Calculations on the second saddle point on the path by which HF and H3O⁺ together cleave the In–N bond of the InN model compound In(NH2)2(NH3)-NHIn(NH2)2(NH3) in water (3 further explicit waters, etchant at 1 mol/L, its parts already together, a path on which the metal first binds the new group; at this point: In-N breaks) with B3LYP-D4/C-PCM yield an interatomic distance r(In-N) for the bond to the departing group of 3.305 Å and an abs(ν_imag) of 116 cm-1.